gaseous RhH(EtCp)I by ωB97X-D3(BJ) => dipole moment 6.14 D
gaseous Sn(CH3O)2(CH3)2 by ωB97X-D3(BJ) => dipole moment 1.58 D
gaseous Mn(CH3C(O)O)Cp by ωB97X-D3(BJ) => dipole moment 0.60 D
gaseous Pt(CH3C(O)O)(CH3)2Cp by ωB97X-D3(BJ) => dipole moment 3.53 D
gaseous Bi(C8H18PS2)3 (C8H18PS2 has SMILES CC(C)CP(=S)([S-])CC(C)C), from the crystal with space group P21/c, 4 formula units per primitive cell by rev-vdW-DF2 => dipole moment 0.43 D, mean Bi–S bond distance 2.823 Å
gaseous Rh(SiH2Cl)(hfac)Cl(CO), hfac: hexafluoroacetylacetonate by ωB97X-D3(BJ) => dipole moment 1.38 D
gaseous triplet CuHCpCl by ωB97X-D3(BJ) (remark: a species has a lower, rearranged form; a species is a high-lying triplet, not what would really form) => dipole moment 5.15 D
gaseous GeCl3NH2 by ωB97X-D3(BJ) => dipole moment 2.40 D
gaseous Cu(C14H20O2)2 (C14H20O2 has SMILES CC(C)(C)C1=CC=C(C(C)(C)C)C(=O)C1=O), from the crystal with space group P21/c, 2 formula units per primitive cell by rev-vdW-DF2 => dipole moment 0.00 D, mean Cu–O bond distance 1.906 Å
gaseous Ir(NH2NH)Cl2 by ωB97X-D3(BJ) => dipole moment 6.31 D
gaseous LaB6C6H36N3, the monomer of La2(C2H12B2N)6 (C2H12B2N has SMILES [BH3-][N+]([BH3-])(C)C), from the crystal with space group Pna21, 4 formula units per primitive cell, hypothetical packing copied from the Y analogue by rev-vdW-DF2 => dipole moment 0.03 D
gaseous Si(CH3)2(NH2)2 by ωB97X-D3(BJ) => dipole moment 0.10 D